DFT results

* amorphous In-Zn oxide (In:Zn = 2:1), O atom (bonded to 4 In; 2.48 Å from the defect) at an O vacancy holding one H (charge -1; as H on metal; the missing O was bonded to 3 In; nearest metals In at 2.0 Å, In at 2.0 Å, In at 2.2 Å, In at 3.3 Å and In at 3.8 Å): r2SCAN meta-GGA (remark: such values missed their lab check; a learned potential made the glass; the structure isn't a minimum in HSE06; it may ionize in a larger cell; metals trap two of the electrons, and in HSE06 such forms are almost never as stable as charge +1; includes a lasting rearrangement of the glass) quadrupole coupling C_Q of ¹⁷O 4.78 MHz, field-gradient asymmetry η 0.57
* amorphous In-Ga-Zn-O (In:Ga:Zn = 2:1:3), O atom (bonded to 3 In and 1 Zn; to 2 In and 2 Zn without the defect; 2.79 Å from the defect) at an O vacancy holding one H (charge -1; as H on metal; the missing O was bonded to 1 In, 2 Ga and 1 Zn; nearest metals Ga at 1.3 Å, In at 1.7 Å, Zn at 2.7 Å, Ga at 3.1 Å and Zn at 3.3 Å): LAK on r²SCAN geometries (remark: such values missed their lab check; a learned potential made the glass; metals trap two of the electrons, and in HSE06 such forms are almost never as stable as charge +1) quadrupole coupling C_Q of ¹⁷O 2.38 MHz
* InGaZnO4 in a low-density amorphous state at 5.24 g/cm³, O atom (bonded to 1 In and 2 Zn; to 1 In, 1 Ga and 2 Zn without the defect; 2.14 Å from the defect) at an O vacancy (charge 0; the missing O was bonded to 1 In, 1 Ga and 1 Zn; nearest metals Zn at 1.6 Å, Ga at 1.8 Å, In at 2.5 Å, Zn at 2.6 Å and In at 3.1 Å): HSE06 on r²SCAN geometries (remark: such values missed their lab check; a learned potential made the glass) quadrupole coupling C_Q of ¹⁷O 4.82 MHz
* amorphous In-Ga-Zn-O (In:Ga:Zn = 3:1:2), O atom (bonded to 2 In and 1 Ga; 3.36 Å from the defect) at interstitial H (charge -1; as a hydroxyl; nearest metals Ga at 2.4 Å, In at 2.6 Å, In at 2.7 Å, Zn at 3.3 Å and In at 3.6 Å): LAK on r²SCAN geometries (remark: such values missed their lab check; a learned potential made the glass; it may ionize in a larger cell; metals trap two of the electrons, and in HSE06 such forms are almost never as stable as charge +1) quadrupole coupling C_Q of ¹⁷O -4.29 MHz
* non-crystalline In-Zn oxide of metal composition In:Zn = 1:2, O atom (bonded to 1 In and 3 Zn; 3.14 Å from the defect) at an O vacancy (charge +2; the missing O was bonded to 1 In and 3 Zn; nearest metals In at 2.3 Å, Zn at 2.4 Å, Zn at 2.5 Å, Zn at 2.7 Å and Zn at 3.3 Å): LAK on r²SCAN geometries (remark: such values missed their lab check; a learned potential made the glass; the sign means little, as η is near 1) quadrupole coupling C_Q of ¹⁷O -2.90 MHz
* non-crystalline Ga-Zn oxide of metal composition Ga:Zn = 2:1, O atom (bonded to 2 Ga and 1 Zn at 1.85 to 1.87 Å), defect-free, melt-quenched sample 2: HSE06 on r²SCAN geometries (remark: such values missed their lab check; a learned potential made the glass) quadrupole coupling C_Q of ¹⁷O 5.06 MHz
* amorphous In-Ga-Zn-O (In:Ga:Zn = 3:1:1), O atom (bonded to 4 In; 3.05 Å from the defect) at an O vacancy holding one H (charge +1; as H on metal; the missing O was bonded to 3 In; nearest metals In at 2.0 Å, In at 2.1 Å, In at 2.2 Å, In at 3.2 Å and Ga at 3.6 Å): LAK on r²SCAN geometries (remark: such values missed their lab check; a learned potential made the glass) quadrupole coupling C_Q of ¹⁷O 1.49 MHz
* amorphous In-Ga-Zn oxide (In:Ga:Zn = 1:3:2), O atom (bonded to 1 In, 1 Ga and 1 Zn; 3.07 Å from the defect) at an O vacancy holding one H (charge +1; as H on metal; the missing O was bonded to 1 In, 1 Ga and 1 Zn; nearest metals Zn at 1.7 Å, Ga at 2.0 Å, In at 2.6 Å, Ga at 3.1 Å and Ga at 3.2 Å): r2SCAN meta-GGA (remark: such values missed their lab check; a learned potential made the glass) quadrupole coupling C_Q of ¹⁷O 5.05 MHz, field-gradient asymmetry η 0.51
* non-crystalline In-Zn oxide of metal composition In:Zn = 5:1, O atom (bonded to 3 In; 3.55 Å from the defect) at an O vacancy (charge 0; the missing O was bonded to 3 In; nearest metals In at 1.9 Å, In at 2.5 Å, In at 2.5 Å, In at 3.1 Å and In at 3.3 Å): HSE06 on r²SCAN geometries (remark: such values missed their lab check; a learned potential made the glass; it may ionize in a larger cell) quadrupole coupling C_Q of ¹⁷O 3.84 MHz
* Ga2O3 in the amorphous state, O atom (bonded to 3 Ga; 3.60 Å from the defect) at interstitial H (charge -1; as a hydroxyl; nearest metals Ga at 2.0 Å, Ga at 2.5 Å, Ga at 2.5 Å, Ga at 3.1 Å and Ga at 3.7 Å): r2SCAN meta-GGA (remark: such values missed their lab check; a learned potential made the glass; metals trap two of the electrons, and in HSE06 such forms are almost never as stable as charge +1) quadrupole coupling C_Q of ¹⁷O 4.74 MHz, field-gradient asymmetry η 0.78
* amorphous In-Ga-Zn-O (In:Ga:Zn = 2:1:2), O atom (bonded to 2 In, 1 Ga and 1 Zn; 3.87 Å from the defect) at interstitial H (charge -1; as H on metal; nearest metals Ga at 1.6 Å, Ga at 2.1 Å, Zn at 2.9 Å, Ga at 3.2 Å and Ga at 3.2 Å): LAK on r²SCAN geometries (remark: such values missed their lab check; a learned potential made the glass; usually not the lowest form at this charge; the sign means little, as η is near 1) quadrupole coupling C_Q of ¹⁷O 2.77 MHz
* amorphous In-Ga oxide (In:Ga = 1:2), O atom (bonded to 3 Ga; 2.78 Å from the defect) at an O vacancy holding one H (charge +1; as H on metal; the missing O was bonded to 2 In and 2 Ga; nearest metals Ga at 1.8 Å, Ga at 2.2 Å, In at 2.3 Å, In at 2.7 Å and Ga at 3.5 Å): r2SCAN meta-GGA (remark: such values missed their lab check; a learned potential made the glass; includes a lasting rearrangement of the glass; the sign means little, as η is near 1) quadrupole coupling C_Q of ¹⁷O 5.42 MHz, field-gradient asymmetry η 0.98
* non-crystalline In-Ga oxide of metal composition In:Ga = 3:1, O atom (bonded to 2 In and 1 Ga at 1.85 to 2.12 Å), defect-free, melt-quenched sample 2: LAK on r²SCAN geometries (remark: such values missed their lab check; a learned potential made the glass) quadrupole coupling C_Q of ¹⁷O 4.10 MHz
* non-crystalline In-Zn oxide of metal composition In:Zn = 1:3, O atom (bonded to 4 Zn; 3.92 Å from the defect) at interstitial H (charge +1; as a hydroxyl; nearest metals Zn at 2.3 Å, Zn at 2.3 Å, Zn at 2.5 Å, Zn at 2.5 Å and In at 2.6 Å): r2SCAN meta-GGA (remark: such values missed their lab check; a learned potential made the glass) quadrupole coupling C_Q of ¹⁷O 4.02 MHz, field-gradient asymmetry η 0.31
* amorphous In-Ga-Zn-O (In:Ga:Zn = 1:1:2), O atom (bonded to 1 In, 1 Ga and 1 Zn; 3.03 Å from the defect) at an O vacancy holding one H (charge -1; as H on metal; the missing O was bonded to 1 In and 2 Zn; nearest metals Zn at 1.9 Å, Zn at 2.3 Å, Zn at 2.9 Å, In at 2.9 Å and Zn at 3.3 Å): r2SCAN meta-GGA (remark: such values missed their lab check; a learned potential made the glass; it may ionize in a larger cell; metals trap two of the electrons, and in HSE06 such forms are almost never as stable as charge +1; includes a lasting rearrangement of the glass) quadrupole coupling C_Q of ¹⁷O 4.11 MHz, field-gradient asymmetry η 0.40
* amorphous In-Ga-Zn-O (In:Ga:Zn = 2:2:1), O atom (bonded to 2 In, 1 Ga and 1 Zn at 2.00 to 2.17 Å), defect-free, melt-quenched sample 5: HSE06 on r²SCAN geometries (remark: such values missed their lab check; a learned potential made the glass) quadrupole coupling C_Q of ¹⁷O 1.60 MHz